Computed values

Ni₆MgAs₂P₂ (Amm2) by r2SCAN meta-GGA -> formation energy per atom -0.4 eV atom⁻¹
TiWC₂ (P31m) by DFT (PBEsol) -> formation energy per atom 0.0 eV atom⁻¹
SnAgFrCl₆ (P312) by SOGGA -> formation energy per atom -1.1 eV atom⁻¹
orthorhombic PbO by rev-vdW-DF2 -> formation energy per atom -1.2 eV atom⁻¹; vs lab value: formation enthalpy -217.3 kJ/mol (massicot (yellow), 298.15 K)